{"compound": "α-cristobalite SiO2(101) slab bearing 4.9 single silanols (≡Si-OH) per square nanometer of surface", "system": "band of the antisymmetric Mo-Cl stretch of Cl bonded to Mo (mixed with the skeletal bend at Mo bonded to two Cl, N and two O; one mode per cell) at the reacting site after the step O-MoOCl3* + NH3 → O-MoOCl2(NH2)* + HCl (earlier: MoOCl4 binds at O-H and loses Cl as HCl), 1.6 nm² cell", "method": "r²SCAN+rVV10", "remark": "not checked against measurements; the product may have lower forms; less sure, as it couples to atoms that were held", "infrared intensity (per cell, field normal to the surface) [km/mol]": 0.1}
{"compound": "InGaZnO4 in a low-density amorphous state at 5.53 g/cm³", "system": "O atom (neighbours Ga at 1.83 Å (which has 4 O), Zn at 1.98 Å (4 O), Zn at 1.99 Å (4 O), In at 2.35 Å (6 O); 3.59 Å from the defect) at an O vacancy holding one H (charge 0; as H on metal; the missing O was bonded to 1 Ga and 2 Zn; nearest metals Zn at 1.6 Å, Zn at 1.8 Å, Ga at 2.2 Å, Zn at 3.3 Å and Ga at 3.3 Å)", "method": "LAK on r²SCAN geometries", "remark": "not checked against measurements; a learned potential made the glass; this form is never the stable one in HSE06", "isotropic ¹⁷O hyperfine coupling [MHz]": -48.1, "principal ¹⁷O hyperfine value (smallest in size) [MHz]": -40.1, "principal ¹⁷O hyperfine value (middle in size) [MHz]": -40.6, "principal ¹⁷O hyperfine value (largest in size) [MHz]": -63.6}
{"compound": "amorphous Ga-Zn oxide (Ga:Zn = 5:1)", "system": "O atom (bonded to 3 Ga; 2.91 Å from the defect) at an O vacancy holding two H (charge 0; as two H on metals; the missing O was bonded to 3 Ga; nearest metals Ga at 1.8 Å, Ga at 2.1 Å, Ga at 2.2 Å, Ga at 3.1 Å and Zn at 3.4 Å)", "method": "r2SCAN", "remark": "such values missed their lab check; a learned potential made the glass", "quadrupole coupling C_Q of ¹⁷O [MHz]": 4.82, "field-gradient asymmetry η": 0.33}
{"compound": "tantalum nitride (TaN)", "space_group": "No. 189", "system": "Zr impurity, rich limits set by the pure elements or spontaneous vacancies, ignoring other compounds", "method": "RPBE on r²SCAN geometries", "remark": "the same calculation in r2SCAN missed its lab check; may not be converged with the cell's size; this route is in doubt", "equilibrium activation energy of diffusion by Ta vacancies, from its most stable site (Ta-rich) [eV]": 5.74, "equilibrium activation energy of diffusion by Ta vacancies, from its most stable site (N-rich) [eV]": 3.78}
{"compound": "theta-Al2O3", "space_group": "C2/m", "system": "N on O's site next to Si on Al's site, charge +1, spin 1/2, on the Al site with 4 O at a mean 1.77 Å and the O site with 3 Al at a mean 1.79 Å, about C1 symmetry", "method": "PBEsol on HSE06 geometries", "net spin on all the Al atoms [electrons]": 0.00, "net spin on all the N atoms [electrons]": 0.73, "net spin on all the O atoms [electrons]": 0.26, "net spin on all the Si atoms [electrons]": 0.01}
{"compound": "tantalum disilicide (TaSi2)", "space_group": "No. 180", "system": "Cl diffusing interstitially, at the highest saddle for diffusion within the (001) plane, Cl next to 2 Si and 3 Ta, host Si displaced off the lattice sites", "method": "r2SCAN", "remark": "rough, from a coarse k-mesh", "relaxation volume [Å³]": 28.4}
{"compound": "SiO2 on Si(110)", "system": "Si dangling bond (backed by three Si, a centre of the Pb family) near the interface, 0.9 Å into the Si from interface 1, total charge 0, reaction: Si• + H2 → Si-H + H", "method": "r2SCAN", "remark": "one path at one site in one model; the same calculation in HSE06 missed its lab check", "reaction energy from separated reactants to separated products [eV]": 1.22}
{"compound": "hydroxylated (001) surface of monoclinic HfO2 with 7.6 bridging OH groups per nm²", "system": "band of the bend of OH bonded to two Hf (the 3rd highest in wavenumber of 3 such; 3 modes per cell) at the reacting site before the step O-H* + O-HfCl3* → (O)2HfCl2* + HCl (earlier: HfCl4 binds at O-H and loses Cl as HCl; one surface proton had also moved), 1.1 nm² cell", "method": "r²SCAN+rVV10", "remark": "not checked against measurements", "infrared intensity (per cell, field normal to the surface) [km/mol]": 18}
{"compound": "amorphous Ga-Zn mixed oxide with a molar Ga-to-Zn ratio of 1:2", "system": "O atom (bonded to 1 Ga and 3 Zn; 3.04 Å from the defect) at an O vacancy holding one H (charge -1; as H on metal; the missing O was bonded to 1 Ga and 3 Zn; nearest metals Ga at 1.8 Å, Zn at 2.1 Å, Zn at 2.2 Å, Zn at 2.8 Å and Zn at 3.2 Å)", "method": "r2SCAN", "remark": "not checked against measurements; a learned potential made the glass; metals trap two of the electrons, and in HSE06 such forms are almost never as stable as charge +1; without the cell's charged background, about 0.2 eV higher per unit of positive charge; with the core hole its sign may differ", "initial-state O 1s binding-energy shift (relative to its element's mean in the defect-free film) [eV]": 0.60, "initial-state O 1s binding-energy shift (relative to the same atom without the defect) [eV]": 0.20}
{"compound": "six-coordinate site of α-AlF3(01-12)", "system": "ligand transfer F* + Sn(acac)2 → acac* + SnF(acac), which hands acac to a top Al atom (originally bonded to 6 F), 1.92 nm² cell", "method": "ωB97M-V//r²SCAN+rVV10", "remark": "r2SCAN+rVV10 missed its lab check on barriers; a lower path may exist; the product has a lower form; the saddle may be that of another motion", "overall barrier (largest rise from any state to a later one, desorption included) [eV]": 2.77}
{"compound": "Zr(CH3)Cl3* splitting into ZrCl3* and CH3* on the (110) facet of D0₂₃-ZrAl3, Al-terminated", "method": "optB88-vdW//rev-vdW-DF2", "remark": "this method puts whole depositions too far uphill", "reaction energy (each species adsorbed separately) [eV]": 0.46}
{"compound": "reaction Ti(CH3)Cp2* → Ti(CH3)(Cp)* + (Cp)* on Si/Ti-terminated C54-TiSi2(131) (axes a < b < c)", "method": "RPBE//rev-vdW-DF2", "remark": "this method puts whole depositions too far uphill; an adsorbate's ring lies on the surface, and has nearly left its metal", "reaction energy (each species adsorbed separately) [eV]": -1.60}